First-principles data

Within r2SCAN+rVV10, a C atom (in C5H2F5O2; bonded to 2 F and C) of reacted hexafluoroacetylacetone (enol) (split into C5H2F5O2 (on Ti) and F (on Ti)) on pristine TiN(100) (coverage = 0.86/nm2) (remark: other products may be lower) is found to have a shortest C–F bond length of 1.31 Å, a longest C–F bond length of 1.33 Å, a d(C–C) of 1.34 Å and a vertical distance above the highest heavy atom of the adsorbate-free surface of 3.4 Å.